Calculations on TaFeO4 in I-4m2 (-1.2% biaxial strain in the (001) plane) with GGA-PBEsol yield a magnetic moment per atom of 0.00 μ_B/atom.
Calculations on MgMnSi in P4/nmm with HSE yield a magnetic moment per atom of 1.35 μ_B/atom.
Calculations on CaCuF6 in R-3 (-1.6% biaxial strain in the (0001) plane) with r²SCAN yield a magnetic moment per atom of 0.12 μ_B/atom.
With GGA-PBEsol, we obtain for AlNiAgTi in F-43m (on the lattice of TiRhNiAl) a magnetic moment per atom of 0.00 μ_B/atom.
Calculations on NbFe4Au in F-43m with HSE yield a magnetic moment per atom of 1.67 μ_B/atom.
With r²SCAN, we obtain for Fe2Pt5Ni in I4/mmm (-1.2% biaxial strain in the (001) plane) a magnetic moment per atom of 1.22 μ_B/atom.
Calculations on Ru4V3Hf in P4/mmm with AM05 yield a magnetic moment per atom of 0.24 μ_B/atom.
With TASK, we obtain for HgVBr4 in C2/m (remark: not the ground state) a magnetic moment per atom of 0.50 μ_B/atom.